1. ZnReS4 [P2/m], at a pressure of 6 GPa: DFT (PBE) near-Fermi-level density of states (DOS, window half-width ≈ 0.2 eV) 0.456 states/eV per atom
2. YScInN3 [P3m1]: DFT (PBE) static ε_r 50.7
3. Cs2Na2Sb2O5 [Cm], -1% isotropic strain within the (010) plane: DFT (PBE) average volume per atom 25.4 Å^3/atom
4. PbHfSb2S2 [P4mm]: DFT (PBEsol) (remark: doubtful: it includes the strain energy of another functional's geometry) ΔE_f -0.54 eV/atom
5. RuB2 [Fddd]: DFT (PBE) (remark: doubtful) near-Fermi-level density of states (DOS, window half-width ≈ 0.2 eV) 0.090 states/eV per atom
6. Y2Ni8GaAl [Cmmm]: DFT (PBE) (remark: doubtful: it includes the strain energy of another functional's geometry) ΔE_f -0.49 eV/atom
7. In3AlP2Sb2 [R3m], uniaxial strain ε = +1% along [11-20]: DFT (PBEsol) ΔE vs. the undeformed cell 0.415 meV/atom, uniaxial stress (tension positive) 0.569 GPa
8. rhombohedral LiNbO3 [R3c]: DFT (PBEsol) (remark: doubtful) conduction-band effective mass 1.47 m_e
9. TaMnFe [Amm2]: DFT (PBEsol) magnetization M 0.02 μB per atom
10. AlB3N4 [Pmm2]: DFT-LDA (remark: doubtful: it includes the strain energy of another functional's geometry) ΔE_f -1.15 eV/atom
11. Sc2Te3 [R-3m]: SevenNet-l3i5+D3(BJ) (machine-learned potential) bulk elastic modulus 28 GPa
12. SnPbGe2 [R3m]: DFT (PBEsol) bulk resistivity × MFP, c direction 71.13 10⁻¹⁶ Ω m²
13. Zn4GeSiO8 [I-4]: MACE-MPA-0 (machine-learned potential) (remark: without LO-TO splitting) top zone-centre optical mode 836 1/cm
14. tetragonal BaTiO3, +1% isotropic strain within the (100) plane: r²SCAN+SOC ΔE vs. the undeformed cell 1.738 meV/atom, average of the two in-plane principal stresses (tension taken as positive) 2.087 GPa
15. Sn3GeSi2N8 [Pm]: DFT (PBEsol) (remark: doubtful) ΔE_f -0.26 eV/atom
16. VNbO4 [Cmmm], magnetic moments reversed on every other (010) plane: HSE03 magnetization M 0.00 μB per atom
17. Mg2SnGeO6 [Cm], -1.5% isotropic strain within the (100) plane: rigid-ion Morse (force field) ΔE vs. the undeformed cell 3.443 meV/atom, average of the two in-plane principal stresses (tension taken as positive) -3.119 GPa
18. Mo3ReS8 [P-6m2], -2.4% biaxial strain in the (0001) plane: rev-vdW-DF2 calculated band gap E_g 0.00 eV
19. GdFeGe2O7 [Cmme]: PBE+U ΔE_f -2.43 eV/atom
20. TiSiO4 [Cc]: r2SCAN meta-GGA ⟨d⟩ from the Ti site to its 4 NNs 1.801 Å
21. As4NI [P3m1]: DFT-LDA ΔE_f 0.22 eV/atom
22. hcp La [P6_3/mmc], +1.6% isotropic strain within the (0001) plane: TPSS near-Fermi-level density of states (DOS, window half-width ≈ 0.2 eV) 2.005 states/eV per atom, mean Fermi velocity ⟨v_F⟩ 3.376 10⁵ m/s
23. tetragonal WO3 [P4/ncc]: DFT (PBEsol) ΔE (vs. P21/c phase) 2.47 meV/atom
24. KCuMoN2 [P-4m2], uniaxial strain ∥ [100]: -1.5%, transverse dimensions constant: DFT (PBE) near-Fermi-level density of states (DOS, window half-width ≈ 0.2 eV) 0.561 states/eV per atom, ΔE vs. the undeformed cell 2.628 meV/atom, uniaxial stress (tension positive) -2.640 GPa